Calculated properties

r2SCAN run on Mo₃ReTe₈ (Pmm2), antimony dopant on a tellurium site (site 4 of 4), 6.25% Sb-doped finished: electronic density of states near the Fermi level (within about 0.4 eV) = 0.394 states/eV per atom
PBE+rVV10L run on MoNbS₈W₂ (P3m1), neutral vacancy on the sulfur sublattice (site 8 of 8), supercell size: 36 atoms (remark: doubtful) finished: electronic density of states near the Fermi level (within about 0.4 eV) = 0.238 states/eV per atom